Computed values

Ga2Al2SiO8 (space group C2/m), neutral Al vacancy, 26-atom cell, from the pure elements
functional: PBEsol
defect formation energy: 12.63 eV

WSiC$_{2}$ (space group No. 160), neutral C$_{W}$ defect, 28-site supercell, all Δμ = 0 relative to the elemental phases
functional: revPBE
remark: doubtful: it includes the strain energy of another functional's geometry
defect formation energy: 1.82 eV

HfSnGe$_{2}$O$_{8}$ (space group No. 35), neutral V$_{O}$ defect (site 4 of 4), 24-site supercell, all Δμ = 0 relative to the elemental phases
functional: MACE-MPA-0 (machine-learned potential)
defect formation energy: 3.86 eV

A15 Nb3Al (space group Pm-3n), neutral Nb vacancy, 32-atom cell, Al-rich
functional: r2SCAN
defect formation energy: 1.96 eV

Zr$_{3}$GeO$_{8}$ (space group No. 121), neutral V$_{Zr}$ defect (8-fold site), 24-site supercell, all Δμ = 0 relative to the elemental phases
functional: PBEsol
remark: doubtful: it includes the strain energy of another functional's geometry
defect formation energy: 17.08 eV

Nb (space group I4/mmm), neutral N interstitial, under +1.5% of biaxial strain in the (001) plane, 32-atom cell, from the pure elements
functional: PBEsol
defect formation energy: -2.91 eV

CaV$_{2}$O$_{6}$ (space group No. 12), neutral Vac$_{O}$ defect (site 1 of 3), 27-site supercell, all Δμ = 0 relative to the elemental phases
functional: PW91
remark: doubtful: it includes the strain energy of another functional's geometry
defect formation energy: 4.45 eV

Si$_{3}$CGe$_{2}$ (space group No. 8), neutral V$_{Si}$ defect (next to 1 C), 30-site supercell, all Δμ = 0 relative to the elemental phases
functional: PBEsol
defect formation energy: 2.00 eV

Mg3Sb2 (space group C2/m), neutral Mg vacancy (6-fold site), under -2% of biaxial strain in the (10-10) plane, 30-atom cell, Mg-rich
functional: r2SCAN+D3(BJ)
remark: doubtful: it includes the strain energy of another functional's geometry
defect formation energy: 2.13 eV

MnS (space group No. 166), neutral C$_{i}$ defect, 28-atom host supercell, Mn-rich regime
functional: LDA
remark: doubtful: it includes the strain energy of another functional's geometry
defect formation energy: 3.08 eV

NaLiAu2Ge2 (space group Imm2), neutral Li-on-Na antisite, 24-atom cell, from the pure elements
functional: r2SCAN
remark: doubtful: it includes the strain energy of another functional's geometry
defect formation energy: -0.15 eV

HfZr2TiSi4 (space group Pm), neutral Hf vacancy, 32-atom cell, from the pure elements
functional: r2SCAN+SOC
remark: doubtful: it includes the strain energy of another functional's geometry
defect formation energy: 3.75 eV

wurtzite ZnTe (space group No. 186), neutral Zn$_{Te}$ defect, 36-atom host supercell, Te-rich regime
functional: PBE+D3
remark: doubtful: it includes the strain energy of another functional's geometry
defect formation energy: 4.65 eV

CdInAlO$_{4}$ (space group No. 160), neutral V$_{O}$ defect (site 2 of 4), 28-site supercell, all Δμ = 0 relative to the elemental phases
functional: PBE
defect formation energy: 3.97 eV

ordered Sn$_{0.5}$Ge$_{0.5}$ (space group No. 51), neutral Sn$_{Ge}$ defect, 32-atom host supercell, Ge-rich regime
functional: SevenNet-l3i5 (machine-learned potential)
defect formation energy: 0.00 eV

WSSe (space group No. 187), neutral V$_{Se}$ defect, 24-site supercell, all Δμ = 0 relative to the elemental phases
functional: PET-OMat-S (machine-learned potential)
remark: doubtful: it includes the strain energy of another functional's geometry
defect formation energy: 2.70 eV

ZnMgSeTe (space group No. 156), neutral Mg$_{Zn}$ defect, 36-site supercell, all Δμ = 0 relative to the elemental phases
functional: PBE
defect formation energy: -1.22 eV

SnGe2S3 (space group P3m1), neutral Ge vacancy (site 2 of 2), 24-atom cell, from the pure elements
functional: r2SCAN
remark: doubtful: it includes the strain energy of another functional's geometry
defect formation energy: -0.32 eV

skippenite (Bi$_{2}$Se$_{2}$Te) (space group No. 166), neutral Li$_{i}$ defect, 35-site supercell, all Δμ = 0 relative to the elemental phases
functional: LDA
remark: doubtful: it includes the strain energy of another functional's geometry
defect formation energy: -1.38 eV

wurtzite GaN, neutral V$_{N}$ defect, 36-atom host supercell, Ga-rich regime
functional: MACE-MPA-0 (machine-learned potential)
defect formation energy: 2.52 eV

Zn$_{6}$S$_{3}$SeTe$_{2}$ (space group No. 25), neutral H$_{i}$ defect, 24-site supercell, all Δμ = 0 relative to the elemental phases
functional: MACE-MPA-0+D3(BJ) (machine-learned potential)
defect formation energy: 1.37 eV

SiC (space group No. 194), neutral Si$_{C}$ defect, 36-atom host supercell, Si-rich regime
functional: PBEsol
defect formation energy: 5.43 eV

HgCdSTe (space group No. 115), neutral V$_{Te}$ defect (next to 4 Hg), 32-site supercell, all Δμ = 0 relative to the elemental phases
functional: PET-OMAD-S (machine-learned potential)
defect formation energy: 1.27 eV

PbSnSSe (space group No. 160), neutral S$_{Se}$ defect, 28-site supercell, all Δμ = 0 relative to the elemental phases
functional: PET-OMAD-S (machine-learned potential)
defect formation energy: -0.02 eV

GeSi5 (space group P3m1), neutral Li interstitial, 24-atom cell, Ge-rich
functional: PBE
defect formation energy: 0.34 eV

FeAs$_{2}$ (space group No. 58), neutral V$_{Fe}$ defect, 24-atom host supercell, Fe-rich regime
functional: PET-OMat-S (machine-learned potential)
defect formation energy: 2.00 eV

WGeSi (space group No. 65), neutral V$_{Ge}$ defect, 36-site supercell, all Δμ = 0 relative to the elemental phases
functional: MACE-MPA-0 (machine-learned potential)
defect formation energy: 0.98 eV

SnSTe (space group No. 156), neutral H$_{i}$ defect, 24-site supercell, all Δμ = 0 relative to the elemental phases
functional: RPBE+D3
remark: doubtful: it includes the strain energy of another functional's geometry
defect formation energy: 0.67 eV

GeSi$_{2}$ (space group No. 164), neutral Si$_{i}$ defect, Ge-rich limit, 54-atom supercell under -1.2% (0001) biaxial strain ({111} of the parent cubic lattice)
functional: PBEsol
defect formation energy: 3.33 eV

Ag$_{2}$In$_{3}$ (space group No. 164), neutral V$_{Ag}$ defect, 30-atom host supercell, In-rich regime
functional: SevenNet-l3i5 (machine-learned potential)
defect formation energy: -0.01 eV

Nb$_{3}$Ir (space group No. 223), neutral V$_{Ir}$ defect, 32-atom host supercell, Nb-rich regime
functional: PET-OMAD-S (machine-learned potential)
defect formation energy: 2.85 eV

ordered Sn$_{0.5}$Ge$_{0.5}$O$_{2}$ (space group No. 13), neutral H$_{i}$ defect, 24-site supercell, all Δμ = 0 relative to the elemental phases
functional: LDA
remark: doubtful: it includes the strain energy of another functional's geometry
defect formation energy: 0.81 eV